WMoSe3S (P-6m2, no. 187) | r2SCAN+rVV10 and r2SCAN | mean longitudinal polar phonon 36 meV